aqueous [Fe(C3H2O4)(OH)(H2O)3], octahedral, sextet, ligand bound by 2 carboxyl O; ligand, in any protonation state: malonate; B3LYP-D4/C-PCM with 12 explicit outer waters; mean iron–carboxyl oxygen bond length: 2.008 Å; mean Fe–O(hydroxo) distance: 1.925 Å; average Fe–O_w bond distance: 2.098 Å; hydrogen-bond number N_HB (donor: solute, acceptor: outer waters): 7; number of H-bonds accepted by the solute from the outer waters: 5